Computed values

r²SCAN gives the 16 O atoms (those within 4 Å of the defect) at an O vacancy holding one H (charge +1; as H on metal; the missing O was bonded to 2 In, 1 Ga and 1 Zn; nearest metals In at 2.0 Å, Zn at 2.2 Å, In at 2.8 Å, Ga at 3.3 Å and Ga at 3.5 Å) in a-InGaZnO4 model prepared by cooling at 270 K/ps (remark: not checked against measurements; a learned potential made the glass; includes a lasting rearrangement of the glass; without the cell's charged background, about 0.2 eV higher per unit of positive charge) an average defect-induced change in the initial-state O 1s binding energy of the same atoms of -0.05 eV.